Crystal	System	Functional	Remark	Adsorption energy of the intact molecule, negative when bound [eV]
amorphous SiO2 with 4.1 OH per nm²	H2 adsorbed on a full inhibitor layer of hexamethyldisilazane (bound by SiMe3(NHSiMe3) + H* → SiC3H9* + SiC3H11N; 2.8 per nm²), 1.45 nm² cell	HSE06-D3(BJ)//r2SCAN+rVV10	r2SCAN+rVV10 missed its lab check on layers' densities and losses; one patch of a glass that a learned potential made; the slab has a lower form	-0.05
non-crystalline Si3N4 with 4.3 surface NH2 and 4.3 surface NH per square nanometer	dichlorodimethylsilane adsorbed, 1.16 nm² supercell	optB88-vdW//r2SCAN+rVV10	not checked against measurements; one patch of a glass that a learned potential made; the slab has a lower form	-0.68
Ru (0001), bare	tricarbonyl(1,3-cyclohexadiene)ruthenium adsorbed on a full inhibitor layer of acetylacetone (enol) (bound by Hacac → C5H7O2* + ½ H2; 2.5 per nm²), less one molecule per cell,, 1.57 nm² supercell	r2SCAN+rVV10	not checked against measurements	-3.20
W (110), bare	benzenethiol adsorbed, 1.13 nm² supercell	optB88-vdW//r2SCAN+rVV10	not checked against measurements	-2.94